DFT results

trigonal Pb5Bi2S8 (lead bismuth sulfide) (P-3m1) / r²SCAN / energy of formation: -0.57 eV per atom
monoclinic Sc5O7 (scandium oxide) (C2/m) / r2SCAN+rVV10 / energy of formation: -3.74 eV per atom